Computed values

compound & space group & case & functional & remark & NQCC of ¹¹⁵In [MHz] & asymmetry parameter of the electric-field-gradient (EFG) tensor & net spin within the atom's Voronoi cell [electrons] & s-orbital spin population in the atom's PAW sphere [electrons] & N$_{p}$↑ − N$_{p}$↓ in the atom's PAW sphere [electrons] & N$_{d}$↑ − N$_{d}$↓ in the atom's PAW sphere [electrons] \\
\hline
bixbyite In2O3 & Ia-3 & Al on In's site next to Mg on In's site, charge 0, spin 1/2, on the In site with 6 O at a mean 2.18 Å and the In site with 6 O at a mean 2.19 Å, about C1 symmetry, nucleus: In with 6 O at 2.13 to 2.35 Å, 2.35 Å from the atom with the most spin & hybrid DFT (HSE06) & a lower, rearranged state exists & 197 & 0.85 & -0.005 & -0.002 & -0.004 & -0.001 \\